At the PET-OMat-S (machine-learned potential) level, KAcSeTe in R3m shows a V/N of 38.6 Å^3/atom.
According to DFT (r2SCAN), TaTi₂W₂Mo in Amm2 has a V/N of 16.3 Å^3/atom.